Within optB88-vdW//rev-vdW-DF2, Al(CH3CH(CH2)CH3)2(hfac) adsorbed on Al/Cu-terminated θ-CuAl2(101) (hfac: hexafluoroacetylacetonate) (remark: the same calculation in rev-vdW-DF2 missed its lab check on binding energies; the surface itself rearranges) is found to have a Gibbs free energy change on adsorption (harmonic) at 200 °C and 10 Pa of -0.58 eV, a Gibbs free energy change on adsorption (harmonic) at 300 °C and 10 Pa of -0.25 eV and a Gibbs free energy change on adsorption (harmonic) at 400 °C and 10 Pa of 0.08 eV.
An In atom (bonded to 5 O; 3.35 Å from the defect) at an O vacancy (charge +2; the missing O was bonded to 1 In and 2 Ga; nearest metals In at 2.4 Å, Ga at 2.9 Å, In at 3.3 Å, Ga at 3.4 Å and Ga at 3.5 Å) in In-Ga-O in the amorphous phase (In:Ga at. ratio 1:1) was studied in DFT (r2SCAN) (remark: not checked against measurements; a learned potential made the glass; includes a lasting rearrangement of the glass; without the cell's charged background, about 0.2 eV higher per unit of positive charge; with the core hole its sign may differ), where its initial-state In 1s core-level shift (CLS) from the mean In binding energy in the defect-free film equals -0.06 eV and its In 1s binding energy shift in the initial-state approximation, relative to the same atom without the defect equals 0.15 eV.
Within DFT (r2SCAN), a Ga atom (bonded to 4 O; 2.58 Å from the defect) at an O vacancy (charge +2; the missing O was bonded to 1 Ga and 3 Zn; nearest metals Zn at 1.7 Å, Ga at 2.3 Å, Ga at 2.6 Å, Zn at 2.8 Å and Zn at 2.8 Å) in a-In–Ga–Zn–O with cation ratio In:Ga:Zn = 1:3:6 (remark: not checked against measurements; a learned potential made the glass; includes a lasting rearrangement of the glass; without the cell's charged background, about 0.2 eV higher per unit of positive charge; with the core hole its sign may differ) is found to have an initial-state Ga 1s core-level shift (CLS) from the mean Ga binding energy in the defect-free film of -0.40 eV and a Ga 1s binding energy shift in the initial-state approximation, relative to the same atom without the defect of 0.20 eV.
Within r2SCAN ΔSCF on r2SCAN+rVV10 geometries, an F atom (bonded to 2 Zn of the surface) of the adsorbed product of the step WF5* → WF4* + F* (earlier: WF6 dissociates at its bond to F) on bare wurtzite ZnO(10-10) (coverage 0.75 per nm²) (remark: not checked against measurements; the product may have lower forms) is found to have a F 1s binding energy shift relative to F bonded to W in gas-phase WF6 of -4.48 eV, a F 1s BE shift, initial-state part (reference: F bonded to W in gas-phase WF6) of -3.19 eV and a final-state relaxation contribution to the F 1s chemical shift from fluorine bonded to tungsten in the free WF6 molecule of -1.29 eV.
A N atom occupying an O lattice site in baddeleyite (zirconium dioxide) (on the O site with 3 Zr neighbours at a mean 2.09 Å, net spin 0 μB at charge +1 and 1 μB at charge 0) was studied in hybrid DFT (HSE06) (remark: one charge is never the lowest (negative U); a lower electronic state was found; one vibration describes it poorly; such values missed their lab check), where its mean number of phonons emitted (Huang–Rhys factor) on relaxing in charge state +1 from the charge 0 geometry equals 31, its ħΩ (charge +1, +1/0 configuration coordinate) equals 78 meV and its ħΩ (charge 0, +1/0 configuration coordinate) equals 39 meV.
Within RPBE//rev-vdW-DF2, Ru(acac)2(CO)2 adsorbed on Ru(0001) precovered with 5.7 NH per nm² (1.59 nm² cell, acac: acetylacetonate) (remark: the same calculation in rev-vdW-DF2 missed its lab check on clean surfaces) is found to have an adsorption energy, with more negative values meaning stronger binding of 1.17 eV and an adsorption energy relative to that on the clean surface (positive = destabilized) of 0.64 eV.
Within r2SCAN+rVV10, the reaction Ti-O + HCl → Ti-Cl + H-O of one molecule with one Ti-O bond in SrTiO3 (amorphous) (at one 1.78 Å bond picked for a low product, with the attacked Ti bonded to 4 O, and the leaving O to 1 Ti and 3 Sr at angles of 91°, 107° and 148° to the bond, before the molecule comes) (remark: a learned potential made the glass) is found to have a QTAIM charge of the attacked Ti center of 2.14 e and a Bader charge of the leaving oxygen of -1.29 e.
Within PBE0-D3(BJ)/SMD//B3LYP-D4, Al-P bond oxidation in an aqueous medium with H2O2 as the oxidizing agent (AlP represented by an Al(OH)2(H2O)-PH2 cluster) (3 further explicit waters, etchant at 1 mol/L, an alternative to the lowest path found, multistep oxidation) (remark: this method missed its lab check; the metal has fewer neighbors than in many solids, so may react far more easily than its film; the metal may hold too few waters; ωB97M-V's barriers on metals are below measured ones) is found to have a Gibbs free energy barrier at 25 °C (largest rise from the reactants or any preceding minimum) of 55.2 kJ/mol.
K migration by the vacancy mechanism in Nb2N [P-31m] (on Nb's site, paired with a vacancy of Nb) was studied in PBEsol on r2SCAN geometries (remark: not checked against measurements; activation energies built on it missed their lab check), where its barrier to migration parallel to the (001) plane equals 4.59 eV, its upper bound on the 3D migration barrier equals 4.80 eV and its maximum saddle-point energy of the dopant-moving jumps, with the lowest dopant–vacancy pair as zero equals 4.00 eV.
An In atom (with a share of the trapped electrons; neighbours O at 2.08, 2.12, 2.17, 2.26 and 2.28 Å; nearest metal In at 2.71 Å; 2.68 Å from the defect) at interstitial H (charge -1; as a hydroxyl; nearest metals In at 2.4 Å, Ga at 2.6 Å, In at 2.6 Å, In at 2.7 Å and In at 2.8 Å) in In-Ga-O in the amorphous phase (In:Ga at. ratio 3:1) was studied in HSE06 ΔSCF on r2SCAN geometries (remark: not checked against measurements; a learned potential made the glass; it may ionize in a larger cell; metals trap two of the electrons, and in HSE06 such forms are almost never as stable as charge +1; without the cell's charged background, about 0.2 eV higher per unit of positive charge), where its ΔEB(In 3d) with respect to the pristine-film In average equals -0.84 eV.
carbon substituting for oxygen together with added fluorine near the amorphous HfO2/amorphous InGaZnO4 interface (6.1 Å into the amorphous InGaZnO4 from interface 1) was studied in TASK (remark: one site in one model; shallow levels aren't counted; includes a wider rearrangement of the stack), where its stable charge state q for any EF in the a-InGaZnO4 gap equals 5 e.
atomic N adsorbed on Si(111), with one OH on each top Si atom (coverage 0.87 per nm²) was studied in r2SCAN+rVV10 (remark: not checked against measurements; a self-trapped state could be lower; the gap nearly closes, so it's sensitive to the cell and method; an idealized termination; a bond of the surface opens), where its Ead (negative values indicate attraction to the surface) equals -4.54 eV and its adsorption energy per half N2 molecule consumed, free N2 as reference equals 0.25 eV.
Within DFT (r2SCAN), an O atom (bonded to 3 In and 1 Zn; 3.93 Å from the defect) at interstitial H (charge +1; as a hydroxyl; nearest metals In at 2.6 Å, In at 2.6 Å, In at 2.6 Å, In at 2.7 Å and Zn at 2.8 Å) in In-Zn-O in the amorphous phase (In:Zn at. ratio 2:1) (remark: not checked against measurements; a learned potential made the glass; includes a lasting rearrangement of the glass; without the cell's charged background, about 0.2 eV higher per unit of positive charge; with the core hole its sign may differ) is found to have an initial-state O 1s core-level shift (CLS) from the mean O binding energy in the defect-free film of 0.48 eV and an O 1s binding energy shift in the initial-state approximation, relative to the same atom without the defect of 0.21 eV.
S on O's site next to Sn on Si's site in alpha-quartz SiO2 [P3221] (charge +1, spin 1/2, about C1 symmetry, nucleus: O with 2 Si at 1.62 to 1.63 Å, 3.02 Å from the atom with the most spin) was studied in hybrid DFT (HSE06), where its p-orbital spin population in the atom's PAW sphere equals 0.025 electrons.
solid Sn(C8H16NS2)2(C6H5)2 (C8H16NS2 has SMILES CCCCCCN(C)C(=S)[S-], C6H5 has SMILES [c-]1ccccc1) (molecular crystal, space group C2/c, 6 formula units per primitive cell) was studied in r2SCAN-D4//rev-vdW-DF2 (remark: the same calculation in rev-vdW-DF2 missed its lab check on differences between like compounds), where its static sublimation energy without vibrational contributions equals 206.5 kJ/mol, its subl. enthalpy (298 K, ΔE_static − 2RT approximation) equals 201.5 kJ/mol and its D4 dispersion contribution to the static sublimation energy equals 131.8 kJ/mol.
An In atom (with a share of the trapped electrons; neighbours O at 2.14, 2.17, 2.19, 2.21 and 2.32 Å; nearest metal In at 3.00 Å; 2.94 Å from the defect) at interstitial H (charge -1; as a hydroxyl; nearest metals In at 2.3 Å, In at 2.6 Å, In at 2.7 Å, In at 2.9 Å and In at 3.0 Å) in a-In2O3 was studied in r2SCAN ΔSCF (remark: not checked against measurements; a learned potential made the glass; metals trap two of the electrons, and in HSE06 such forms are almost never as stable as charge +1; includes a lasting rearrangement of the glass; without the cell's charged background, about 0.2 eV higher per unit of positive charge), where its ΔEB(In 3d) with respect to the pristine-film In average equals 0.04 eV.
thermal ALD of NiAl on Al-terminated NiAl(100) from NiCl2, then AlH(CH3)2 (doses: 10 Pa for 2 s then 100 Pa for 10 s, with 5 s purges) was studied in a mean-field microkinetic model on rev-vdW-DF2 (worse than guessing on published processes) (remark: this model missed its lab check; growth may be false or begin too cold, as the functionals may put it too far downhill; growth from the precursor alone may be false; saturation is unsure, as dense layers rebuild the surface; by-products leave only because the model's crowding weakens their binding; the cycles deposit an excess of the co-reactant's metal, off the film's composition, with solid Al4C3 favoured; the amount may depend on the film's assumed reach; the co-reactant alone keeps depositing its own metal; growth may be false, as a reactant would probably just condense), where its net growth per cycle (GPC) of Al at 100 °C equals 700 atoms/nm² and its net growth per cycle (GPC) of Ni at 100 °C equals 22 atoms/nm².
A P atom occupying a N lattice site complexed with a Sc atom occupying a Ga lattice site in wurtzite gallium(III) nitride (net spin 1 μB at charge +1 and 0 μB at charge 0) was studied in DFT (r2SCAN) (remark: the pair isn't bound at some charges; one charge would lose its carrier to a band; from an extrapolated curve; such values missed their lab check), where its Franck–Condon energy EFC in final charge state +1, from the ground-state geometry of initial charge state 0 equals 0.21 eV and its mean number of phonons emitted (Huang–Rhys factor) on relaxing in charge state +1 from the charge 0 geometry equals 4.1.
Within DFT (r2SCAN), RuAl(110)/SiO2(0001) coincidence interface (α-quartz, O-terminated), Mg on Al site (substituting on the most compressed Al site, one solute atom per 1.26 nm², matched at 10:6 surface cells, rotated by 0°, SiO2 strained by 1.1% and -1%) (remark: not checked against measurements; an idealized interface, with no sites tried inside the SiO2; the partner has distorted; may not be fully relaxed; the host has moments that may be an artifact; the interface was relaxed in a higher electronic state) is found to have a solute binding energy relative to a substitutional site in bulk RuAl, negative if bound of -2.30 eV.
Zn2SnO4 (P4122) with Mo on 6.25% of the Zn sites (1.5×10²¹ cm⁻³) (periodic array of neutral dopants, site beside 6 O, at the undoped r2SCAN lattice, no spin-orbit coupling) was studied in TASK on r2SCAN geometries (remark: not checked against measurements), where its energy of the lowest majority-spin VBM-derived level relative to the undoped VBM equals -0.456 eV, its spectral weight of the lowest majority-spin VBM-derived level equals 10 %, its shift due to doping of the second-lowest majority-spin level arising from the splitting of the valence band maximum (VBM) equals -0.099 eV, its share of the valence-band-edge spectral weight in its second-lowest split component (majority spin) equals 41 %, its doping-induced shift of the third-lowest level of the split top of the valence band, majority-spin equals 0.006 eV and its share of spectral weight in the third-lowest sublevel of the split VBM, majority spin equals 29 %.
Within r2SCAN+rVV10, the band of the antisymmetric Hf-O stretch of OH bonded to two Hf (mixed with the Hf-O stretch of O bonded to two Hf; the lower in wavenumber of 2 such; 2 modes per cell) at the reacting site after the step O-HfCl3* + H2O → O-HfCl2(OH)* + HCl (earlier: HfCl4 binds at O-H and loses Cl as HCl) on a-HfO2 (6.7 OH/nm²) (1.2 nm² cell) (remark: one small patch, and a learned potential made the glass; the product may have lower forms) is found to have a ⟨d⟩ of the stretching bonds of 2.148 Å and a k∥ (Cartesian, interatomic, along the bond) of 6.9 eV/Å².
Within hybrid DFT (HSE06), interstitial oxygen near the 4H-SiC(11-20)/SiO2 interface (0.0 Å into the amorphous SiO2 from interface 1, bonded to 3 Si at charge +2, bonded to 2 Si at charge -2) (remark: one site in one model; a metastable level; the defect moves or rebonds away from this site; this method missed its lab check) is found to have a thermodynamic charge-state transition energy (-1/-2) measured from the valence band top of 4H-SiC of 1.93 eV, an EC − ε(-1/-2) of 4H-SiC of 1.21 eV, a defect level (-1/-2) above EV of a-SiO2 of 4.34 eV and a CTL (-1/-2) depth below the a-SiO2 CBM of 3.13 eV.
An O atom (bonded to 1 Ga at 1.89 Å, 1 Zn at 2.07 Å and 1 In at 2.07 Å; 2.8 Å from the defect's centre; 2.5 Å into the amorphous InGaZnO4 from the interface) at an O vacancy with added N (charge -1; at the interface) in a stack of amorphous SiO2 on amorphous InGaZnO4 was studied in r2SCAN ΔSCF on HSE06 geometries (remark: atoms' shifts narrowly missed their lab check; one small model of the interface; includes a wider rearrangement of the stack), where its O 1s core-level shift relative to the same atom in the defect-free structure equals -0.45 eV.
Ca on La's site next to Hf on Al's site in rhombohedral LaAlO3 [R-3c] (in its lowest form at each charge) was studied in hybrid DFT (HSE06) (remark: rough, as the host's stress is far from linear; depends on the cell's size; not checked against measurements), where its pressure coefficient of the (+1/0) charge transition level with respect to the valence band edge equals -6 meV/GPa and its d(EC − ET)/dp, +1/0 level equals -3 meV/GPa.